First-principles data

BCl3 on unpassivated, bare Ru(0001), coverage 0.99 × 10¹⁴ cm⁻², molecular state by r²SCAN+rVV10 (remark: at best metastable, as a reacted form is lower in r2SCAN+rVV10) => shortest bond from adsorbate Cl to surface Ru 2.44 Å, shortest bond from adsorbate B to surface Ru 2.34 Å, largest change in B-Cl bond length on adsorption 0.172 Å